DFT results

| formula | space group | case | functional | remark | result |
|---|---|---|---|---|---|
| amorphous InGaZnO4 of low density (5.24 g/cm³) | - | metal atom (of those within 4 Å) whose 1s level changes most at interstitial H (charge +1) | HSE06 ΔSCF on r²SCAN geometries | not checked against measurements; a learned potential made the glass; without the cell's charged background, about 0.2 eV higher per unit of positive charge; most sites include a lasting rearrangement of the glass | average In 3d chemical shift at 7 indium sites from the mean indium binding energy in the defect-free film 0.27 eV; In 3d BE shift vs. the defect-free film's In mean (lowest of 7 In sites) -0.11 eV; In 3d chemical shift with respect to the average In 3d binding energy in the defect-free film, highest of 7 sites where that atom is indium 0.76 eV |
| monoclinic zirconia | P2_1/c, No. 14 | iridium atom occupying a zirconium lattice site, N↑ − N↓ equivalent to 4 μB at q = +3 and 3 μB at q = +2 | HISS | the spin is unsure; the host also self-traps holes; such barriers missed their lab check, and real ones can be far lower | classical activation energy for hole capture at charge +2, from the CC diagram 0.06 eV; non-radiative hole-capture barrier by Marcus theory, starting from charge state +2 0.06 eV |
| amorphous multicomponent oxide with In, Ga and Zn cations in a mole ratio of 10:1:1 | - | O atom (bonded to 4 In; 3.34 Å from the defect) at an O vacancy (charge 0; the missing O was bonded to 4 In; nearest metals In at 1.7 Å, In at 2.0 Å, In at 2.5 Å, In at 2.9 Å and Zn at 3.7 Å) | r2SCAN | such values missed their lab check; a learned potential made the glass; the sign means little, as η is near 1 | ¹⁷O quadrupole coupling C_Q (eQV_zz/h) 2.44 MHz; asymmetry parameter η of the electric field gradient tensor 0.93 |
| S-decorated V_O near the interface between amorphous Al2O3 and the (-201) face of β-Ga2O3 | - | 1.1 Å deep in a-Al2O3, measured from interface 1 | r2SCAN | one site in one model; one charge is only metastable; the glass itself may hold the carrier; includes a wider rearrangement of the stack; the same calculation in HSE06 missed its lab check | (+3/+2) charge-state transition level above the valence-band edge of β-Ga2O3 0.20 eV |
| β-Si3N4(0001) with 6.0 NH2/nm² and 6.0 NH/nm² | - | band of the antisymmetric C-H stretch of CH3 bonded to N (the lower in wavenumber of 2 such; 2 modes per cell) at the reacting site before the step N-Hf(NH2)(NEtMe)2* + NH3 → N-Hf(NH2)2(NEtMe)* + HNEtMe (earlier: Hf(NEtMe)4 binds at N-H and loses NEtMe as HNEtMe, then NH3 replaces the grafted group's NEtMe with NH2, releasing HNEtMe), 1.5 nm² per periodic cell | rev-vdW-DF2 | - | mean internuclear distance r of the bonds taking part in the stretch 1.112 Å |
| hafnium oxide | Pca2_1, No. 29 | tantalum atom occupying a hafnium lattice site, charge 0, spin 1/2, about C1 symmetry, nucleus: O with 2 Hf at 2.04 to 2.15 Å and 1 Ta at 2.10 Å, 2.1 Å from the atom with the most spin | HSE06 | the electron may be partly the host's own | ¹⁷O hyperfine coupling (Axx + Ayy + Azz)/3 3.53 MHz; anisotropic ¹⁷O hyperfine coupling constant b (A∥ = a + 2b) -2.22 MHz; ¹⁷O quadrupolar coupling constant CQ 2.31 MHz; ηQ 0.84; ∫(ρ↑ − ρ↓) dV over the atom's Voronoi cell 0.025 electrons; s-orbital spin population in the atom's PAW sphere -0.001 electrons |
| α-cristobalite SiO2(101) with 4.9 single silanols per nm² | - | band of the O-H stretch of OH bonded to Si (one mode per cell) at the reacting site before the step O-SiMe3* + SiH2(NEt2)2 → O-SiH2(NEt2)* + SiMe3(NEt2) (earlier: SiMe3(NMe2) binds at O-H and loses NMe2 as HNMe2), 1.6 nm² cell | rev-vdW-DF2 | such values missed their lab check in r2SCAN+rVV10 | harmonic normal-mode frequency 3653 cm^-1 |
| bare Al(111) surface | - | band of the skeletal bend at C bonded to three C and Ru (mixed with the rock of CH3 bonded to C; the higher in wavenumber of 2 such; one mode per cell) at the reacting site after the step Ru(dmbd)(CO)3 → Ru(dmbd)(CO)2* + CO* (dmbd = 2,3-dimethylbutadiene), 1.1 nm² per periodic cell | r²SCAN+rVV10 | such values missed their lab check in r2SCAN+rVV10; the product may have lower forms | harmonic normal-mode frequency 597 cm^-1; harmonic vibrational frequency upon H-to-D isotopic substitution 522 cm^-1 |
| amorphous multicomponent oxide with In, Ga and Zn cations in a mole ratio of 1:1:4 | - | O atom (bonded to 4 Zn; 3.85 Å from the defect) at an O vacancy (charge 0; the missing O was bonded to 1 Ga and 2 Zn; nearest metals Ga at 1.5 Å, Zn at 1.7 Å, Zn at 2.2 Å, Zn at 3.1 Å and Zn at 3.2 Å) | r2SCAN | such values missed their lab check; a learned potential made the glass; the sign means little, as η is near 1 | ¹⁷O quadrupole coupling C_Q (eQV_zz/h) 2.08 MHz; asymmetry parameter η of the electric field gradient tensor 0.99 |
| Ni(dmap)2 adsorbed on Al/Ni-terminated NiAl(110) precovered with 1.8 dmap per nm² | - | 1.64 nm² cell, dmap: 1-dimethylamino-2-propoxide | rev-vdW-DF2 | the search may have missed a lower arrangement of the layer | largest C-C bond length inside the adsorbate 1.53 Å; longest nickel-oxygen bond length in the adsorbate 1.85 Å; internal C-O bond length of the adsorbate 1.40 Å; longest nickel-nitrogen bond length in the adsorbate 1.94 Å; longest carbon-nitrogen bond length in the adsorbate 1.50 Å |
| amorphous multicomponent oxide with In, Ga and Zn cations in a mole ratio of 3:1:1 | - | O atom (bonded to 3 In; to 3 In and 1 Ga without the defect; 2.77 Å from the defect) at an O vacancy holding one H (charge +1; as H on metal; the missing O was bonded to 4 In; nearest metals In at 2.1 Å, In at 2.2 Å, In at 2.6 Å, In at 2.6 Å and In at 3.7 Å) | HSE06 on r²SCAN geometries | such values missed their lab check; a learned potential made the glass | ¹⁷O quadrupole coupling C_Q (eQV_zz/h) 4.63 MHz |
| 1T-HfS2 | P-3m1 | interstitial Ru | DD-RSH-CAM | a lower state may be missing; a further charge may be stable; this method missed its lab check | highest stable charge state 2 e |